First-principles data

[r2SCAN] ordered Mg0.75Cd0.25Te0.25S0.75 (#160), +0.5% uniaxial strain parallel to [11-20]: calculated minimum direct energy gap = 2.144 eV